Crystal; Space group; System; Theory; Remark; Result
Sc10Ge3As3; P-62m; -; r2SCAN meta-GGA; -; formation energy from the elements -1.08 eV atom⁻¹
Ba7LaRh3; #8; -; r2SCAN meta-GGA; -; "ρ(300 K) for 8 nm × 8 nm wire (r2SCAN, SOC-corrected where applicable) 87.7 uOhm cm; τ_Drude (300 K, r2SCAN, SOC-corrected where applicable) 19.6 fs; ρ_ph(77 K) from Ziman's formula (r2SCAN, with any SOC correction) 12.42 uOhm cm; ħω_p (r2SCAN, incl. any SOC correction) 2.17 eV; d ln ρ_e-ph/dT at T = 300 K (r2SCAN, SOC-corrected where applicable) 0.338 % per K; ratio of the resistivity along the least conductive direction to that along the most conductive 1.39"
Ca4Te3Se; P-4m2; -; HSE06 hybrid DFT; -; theoretical band gap 3.21 eV
IrIn5; #140; -; r2SCAN meta-GGA; -; total magnetic moment per atom 0.00 Bohr magnetons per atom
ZrTa5C6; #12; -; r2SCAN meta-GGA; -; atomic volume 11.4 A^3/atom
Cu4ZrSe4; #121; -; r2SCAN meta-GGA; -; lattice thermal conductivity along the most conductive direction at 300 K (BTE, r2SCAN) 2.11 W m-1 K-1
KNdPdO3; C2/m; -; Boltzmann equation in r²SCAN; -; "ratio of coherence conductivity κ_c to total lattice thermal conductivity κ_L at 300 K (BTE with the r2SCAN functional) 6.68 %; lattice thermal conductivity anisotropy κ_max/κ_min at 300 K (r2SCAN) 3.75; r2SCAN phonon thermal conductivity κ_ph in the direction of poorest heat conduction at 300 K 1.53 W m-1 K-1; mode-averaged phonon linewidth normalized by frequency at 300 K with the r2SCAN meta-GGA 3.8 %; average κ_L at 300 K (BTE, r2SCAN) 4.26 W m-1 K-1"
Ga2MoO6; #136; -; r²SCAN+rVV10; -; formation energy from the elements -2.07 eV atom⁻¹
wolframite InTaO4; P2/c; -; Meep, on r²SCAN with the gap of HSE06; -; efficiency η of a metalens zone (λ = 532 nm) 31.8 %
(0001)-oriented CaCu5-type YNi5 surface; -; -; r2SCAN meta-GGA; -; surface energy per unit area 2.22 J/m^2
Mn2Pd4GaSb; P4/mmm; -; r2SCAN meta-GGA; -; "modulus of rigidity (G) 27 GPa; Young's modulus 76 GPa"
Sr2GeTe2S2; P21/m; -; Meep, on r²SCAN+rVV10 with the gap of HSE06; -; "WGP extinction ratio at 248 nm 42.5 dB; wire-grid transmission for the passed polarisation at 248 nm 38 %"
spinel magnesium thiochromite; -; -; r2SCAN meta-GGA; -; atomic volume 18.8 A^3/atom
Na2Ni7O14; #2; -; r²SCANh; -; formation energy from the elements -1.14 eV atom⁻¹
In10SnS14; Pm; (10-2) surface; r2SCAN meta-GGA; -; surface energy per unit area 0.40 J/m^2
Mn3Fe; #47; -; r²SCAN+DMFT at 600 K with a fixed double counting, paramagnetic, from the conductivity under 0.5 eV; -; DMFT plasma frequency from the optical conductivity below 0.5 eV 4.67 eV
(212)-oriented Ni2PtGa surface; #123; -; r2SCAN meta-GGA; -; surface energy per unit area 1.86 J/m^2
(132)-oriented CdZn2S3 surface; #44; -; r2SCAN meta-GGA; -; surface energy per unit area 0.51 J/m^2
Nb2Zn3Al; #194; -; r2SCAN meta-GGA; -; bulk modulus K 156 GPa
Co9S8; Fm-3m; -; time-dependent r²SCAN; -; main peak position of the TDDFT energy-loss function 24.3 eV
CaOsSi2; P21/m; -; the bands' velocities (r²SCAN, with PBEsol's spin-orbit correction); -; plasma energy ħω_p (r2SCAN) 3.76 eV
InGeTe3; #162; -; an independent-particle absorption spectrum (r²SCAN, shifted to HSE06's gap); -; "theoretical absorption onset relative to the band gap 0.81 eV; optical anisotropy Δn (589 nm) 1.179; 589 nm refractive index 4.48"
wurtz-stannite Cu2MgSiSe4; -; -; AMSET without the carriers' screening of phonons (r²SCAN's bands fitted to HSE06's, with spin-orbit coupling); -; "ratio of POP to total scattering rate for holes in the pristine crystal at T = 900 K 96 %; best-to-worst-axis S²σ ratio at 900 K from AMSET, at the hole concentration that maximises the best-axis S²σ 3.4; p-type PF_max (AMSET, best axis, 900 K) 19.5 μW/(cm K²); AMSET electrical conductivity at 900 K for a hole concentration of 10¹⁹ cm⁻³ 10 S/cm; hole mobility at p = 10¹⁹ cm⁻³ and 900 K (AMSET) 6 cm²/Vs"
Rb2MgSnTe4; #121; -; r²SCAN+rVV10; -; formation energy from the elements -0.93 eV atom⁻¹
Ag2ZrF7; C2/c; (001) surface; r²SCAN+rVV10; -; ionization potential 8.33 eV
RbV4O10; #12; -; r2SCAN meta-GGA; -; bulk modulus K 67 GPa
Ca3Ni4Si4; #71; -; DFT (PBEsol); -; "density 4.21 g/cm^3; E_hull (compound itself excluded from the hull) 47 meV/atom; density of states at the Fermi level 0.50 per eV per atom"
TlSe-type InGaSe2; -; -; r²SCAN+rVV10; -; theoretical band gap 0.00 eV
RhPd2Be3; P4/mmm; -; r²SCAN, for the best-conducting or the mean polarisation; above a zero of ε1 at 1.27 eV that is too damped to count; lowest plasmon energy (best-conducting or mean polarization) 16.14 eV
CuIn2AsTe2; #119; -; r2SCAN meta-GGA; without scattering by electrons; "aa component of the lattice thermal conductivity tensor at 300 K (BTE with r2SCAN force constants) 9.75 W m-1 K-1; κ_ph(300 K) parallel to b from the Peierls–Boltzmann equation at the r²SCAN level 9.75 W m-1 K-1; c-axis lattice thermal conductivity at 300 K from the Boltzmann transport equation with r2SCAN 6.75 W m-1 K-1; isotropic average of the lattice thermal conductivity tensor at 300 K without isotopic disorder (phonon Boltzmann equation, r2SCAN meta-GGA) 8.84 W m-1 K-1; lattice thermal conductivity along the most conductive direction at 300 K (BTE, r2SCAN) 9.75 W m-1 K-1"
Ti3Si2; P4/mbm; -; r2SCAN meta-GGA; -; total magnetic moment per atom 0.00 Bohr magnetons per atom
Sr2PtCu; #11; -; the Boltzmann equation for a metal (r²SCAN, scaled by Ziman's formula, with PBEsol's spin-orbit correction); -; Ziman resistivity ρ_e-ph at T = 77 K 3.56 uOhm cm